Computed values

bare (111) face of Cu2O, surface O atom (bonded to 3 Cu, and to Si of the adsorbate; 0.3 Å above the adsorbate-free surface's top heavy atom) beside reacted Si2Cl6 (split into Cl4Si2 (on Cu and O) and 2 × Cl (on Cu)), adsorbate coverage of 0.81 per nm² | r2SCAN+rVV10 (remark: another termination may be more stable; the surface is metastable, as it has a lower form; other products may be lower) | shortest bond length O-Cu: 1.96 Å | longest bond length O-Cu: 2.11 Å | bond length O-Si (to the adsorbate): 1.61 Å